We ran r2SCAN meta-GGA on MgZrZn3 (space group Cmcm) and found that its Zr 4d electron count per atom (filled states) is 3.7, its E$_F$-referenced center of mass of the occupied Zr 4d partial DOS is -1.80 eV, its Zn 3d electron count per atom (filled states) is 10 and its E$_F$-referenced center of mass of the occupied Zn 3d partial DOS is -7.45 eV.
When HfGa2Al (space group I4/mmm) is calculated with r2SCAN meta-GGA, the Hf 5d electron count per atom (filled states) is 3.5, the E$_F$-referenced center of mass of the occupied Hf 5d partial DOS is -2.33 eV, the Ga 4s electron count per atom (filled states) is 1.0, the E$_F$-referenced center of mass of the occupied Ga 4s partial DOS is -6.67 eV, the Ga 4p electron count per atom (filled states) is 2.2 and the E$_F$-referenced center of mass of the occupied Ga 4p partial DOS is -3.64 eV.
We ran r2SCAN+rVV10 on NaZnInCl6 (space group P-31c) and found that its Zn 3d electron count per atom (filled states) is 10, its VBM-referenced center of mass of the occupied Zn 3d partial DOS is -4.67 eV, its In 5s electron count per atom (filled states) is 0.8, its VBM-referenced center of mass of the occupied In 5s partial DOS is -6.03 eV, its In 5p electron count per atom (filled states) is 1.4 and its Cl 3p electron count per atom (filled states) is 5.5.
We ran r2SCAN meta-GGA on palladium monotelluride (space group R3m, #160) and found that its Pd 4d electron count per atom (filled states) is 9.2, its E$_F$-referenced center of mass of the occupied Pd 4d partial DOS is -3.46 eV, its Te 5s electron count per atom (filled states) is 1.8, its E$_F$-referenced center of mass of the occupied Te 5s partial DOS is -12.03 eV, its Te 5p electron count per atom (filled states) is 4.1 and its E$_F$-referenced center of mass of the occupied Te 5p partial DOS is -3.80 eV.
We ran r2SCAN+rVV10 on La$_3$BiN (space group P6$_3$/mmc, #194) and found that its La 5d electron count per atom (filled states) is 2.0, its E$_F$-referenced center of mass of the occupied La 5d partial DOS is -2.07 eV, its La 4f electron count per atom (filled states) is 0.2, its E$_F$-referenced center of mass of the occupied La 4f partial DOS is -2.07 eV, its Bi 6s electron count per atom (filled states) is 1.6 and its E$_F$-referenced center of mass of the occupied Bi 6s partial DOS is -11.05 eV.
We ran r2SCAN+U on Na$_6$CoCl$_8$ (space group R$\bar{3}$m, #166) and found that its Co 3d electron count per atom (filled states) is 7.2, its VBM-referenced center of mass of the occupied Co 3d partial DOS is -2.63 eV, its Cl 3p electron count per atom (filled states) is 5.7 and its VBM-referenced center of mass of the occupied Cl 3p partial DOS is -1.42 eV.
When PrNiGa (space group Pnma, #62) is calculated with r2SCAN meta-GGA, the Ga 4p electron count per atom (filled states) is 2.2 and the E$_F$-referenced center of mass of the occupied Ga 4p partial DOS is -2.25 eV.
We ran r2SCAN+rVV10 on C10H6CaN4O4 (space group I41/amd) and found that its H 1s electron count per atom (filled states) is 0.7 and its VBM-referenced center of mass of the occupied H 1s partial DOS is -5.91 eV.